Computed values

harmonic transition-state theory on RPBE//rev-vdW-DF2 predicts that SiH* → H* + Si* on Ru(10-11) (remark: the saddle is mainly another motion than the bond's breaking) has a log10 of the forward rate constant in s⁻¹ (200 °C) of 7.4, a log10 of the forward rate constant in s⁻¹ (300 °C) of 8.4, a log10 of the forward rate constant in s⁻¹ (400 °C) of 9.1 and a log10 of the backward rate constant in s⁻¹ (300 °C, per site at unit coverages) of 6.3.